Calculations on Ru2MoW3 (P4/mmm) with SCAN yield a volume of 14.8 Å³/atom.
Calculations on Ti2PdNiZn2In2 (P-4m2) with DFT (r2SCAN) yield a density of 8.212 g/cm³, a mean distance to the nearest neighbour of 2.713 Å, a lattice constant a of 4.441 Å, a lattice constant c of 6.371 Å and a mean distance from the Ti site to its 14 nearest neighbours of 2.914 Å.
Calculations on Nb3SeS8 (C2/m) with r2SCAN+D3(BJ) yield a density of states within about 0.4 eV of the Fermi level of 0.524 states/eV per atom and a highest zone-centre vibration of the computed cell of 374.4 cm⁻¹.
With AFQMC, we obtain for BiInTe2 (R3m) a cohesive energy of 2.744 eV/atom.
Calculations on Zn2Cd2Mg2Te5Se (C2) with hybrid DFT (HSE06) yield a volume of 31.4 Å³/atom.
With MACE-MPA-0 (machine-learned potential), we obtain for Al3ScN4 (P3m1) a volume of 11.6 Å³/atom.
Calculations on lithium aluminum diselenide (P-3m1) with DFT (r2SCAN) yield a formation energy of -1.19 eV/atom.
With MACE-MPA-0 (machine-learned potential), we obtain for aluminium diboride (P6/mmm) a volume of 8.4 Å³/atom.
With HSE06+D3(BJ), we obtain for Ga6Se5S (P3m1) (ε = +2.4% along [1-100], all other strain components zero) (remark: without LO-TO splitting) a highest zone-center phonon frequency of 332 cm-1.
With DFT-PBEsol, we obtain for NbHf3N3 (R3m) a volume of 12.7 Å³/atom.
Calculations on PbZnCu2Se4 (I-42m) with PET-MAD-S 1.6 (machine-learned potential) (remark: metallic, and in good metals electrons carry most of the heat; the lattice part leaves out scattering by electrons, so may be too high) yield a mean lattice thermal conductivity at 300 K of 4.446 W/(m K), a lattice thermal conductivity across the c axis at 300 K of 4.664 W/(m K), a lattice thermal conductivity along the c axis at 300 K of 4.010 W/(m K) and a mean lattice thermal conductivity at 300 K with a single isotope of each element of 4.475 W/(m K).
With r2SCAN+D3(BJ)-ATM, we obtain for AlLuSi2O7 (C2) a mean electronic relative permittivity of 3.086 and a long-wavelength refractive index (mean over directions) of 1.756.
With DFT (r2SCAN), we obtain for YTi2TaO8 (I-4m2) a density of 5.512 g/cm³, a mean distance to the nearest neighbour of 1.860 Å, a lattice constant a of 6.858 Å, a lattice constant c of 6.322 Å and a mean distance from the Y site to its 8 nearest neighbours of 2.354 Å.
Calculations on Na2Pb2Se3 (C2/m) with hybrid DFT (HSE06) yield a computed band gap of 1.82 eV.
Calculations on MgSbO2F (P21/m) (+2% uniaxial strain along [001], other dimensions held) with r2SCAN+rVV10 yield an energy relative to the unstrained cell of 2.417 meV/atom and a uniaxial stress, positive in tension of 2.911 GPa.
Experiment gives unstrained V3Ga (β, Cr3Si type, Pm-3n) a band gap of 0 eV (a metal, no gap). Calculations on A15 vanadium-gallium (sheared by +5.4% between the [110] and [001] axes) with HISS yield a computed band gap of 0.00 eV.